Calculated properties

At the PET-OMat-S (machine-learned potential) level, intermetallic FeCoPtNi5 in Pmm2 shows a shear modulus (Hill average) of 90.60 GPa, a Young's modulus (Hill average) of 234.9 GPa, a Poisson's ratio (Hill average) of 0.297, a longitudinal speed of sound in a polycrystal of 5.381 km/s, a transverse speed of sound in a polycrystal of 2.894 km/s and an elastic Debye temperature of 425.2 K.
At the SevenNet-l3i5 (machine-learned potential) level, Sc5Co4Sb (scandium cobalt antimonide) in P4/mmm shows a shear modulus (Hill average) of 19.43 GPa, a Young's modulus (Hill average) of 54.88 GPa, an elastic constant C11 of 147.0 GPa, an elastic constant C12 of 81.10 GPa, an elastic constant C13 of 79.67 GPa and an elastic constant C33 of 162.0 GPa.
According to PET-OMAD-S (machine-learned potential), CaLiAs (calcium lithium arsenide) in P-6m2 has a shear modulus (Hill average) of 30.62 GPa, a Young's modulus (Hill average) of 74.70 GPa, an elastic constant C11 of 108.1 GPa, an elastic constant C12 of 29.64 GPa, an elastic constant C13 of 9.19 GPa and an elastic constant C33 of 92.08 GPa.
According to PET-OMat-S (machine-learned potential), intermetallic Ba5Mg in C2/m has a shear modulus (Hill average) of 5.91 GPa, a Young's modulus (Hill average) of 14.44 GPa, a Poisson's ratio (Hill average) of 0.221, a longitudinal speed of sound in a polycrystal of 2.180 km/s, a transverse speed of sound in a polycrystal of 1.305 km/s and an elastic Debye temperature of 111.9 K.
According to PET-OMat-S (machine-learned potential), Mn2Fe3Pd2 in I4mm has a shear modulus (Hill average) of 51.83 GPa, a Young's modulus (Hill average) of 138.2 GPa, an elastic constant C11 of 186.9 GPa, an elastic constant C12 of 89.08 GPa, an elastic constant C13 of 132.2 GPa and an elastic constant C33 of 174.2 GPa.
At the PBEsol+D3(BJ) level, TlOBr in Pmmn shows a shear modulus (Hill average) of 17.81 GPa, a Young's modulus (Hill average) of 47.13 GPa and a Poisson's ratio (Hill average) of 0.323.
At the PET-MAD-S 1.6 (machine-learned potential) level, Cd3Mg4SSe6 in Cm shows a shear modulus (Hill average) of 17.18 GPa, a Young's modulus (Hill average) of 46.17 GPa, a Poisson's ratio (Hill average) of 0.344, a longitudinal speed of sound in a polycrystal of 4.163 km/s, a transverse speed of sound in a polycrystal of 2.032 km/s and an elastic Debye temperature of 227.1 K.
At the MACE-MPA-0 (machine-learned potential) level, intermetallic V2CrRh9 in P4/mmm (on the lattice of V2CrCo9) shows a shear modulus (Hill average) of 288.1 GPa, a Young's modulus (Hill average) of 769.9 GPa, an elastic constant C11 of 1069 GPa, an elastic constant C12 of 643.5 GPa, an elastic constant C13 of 642.4 GPa and an elastic constant C33 of 1063 GPa.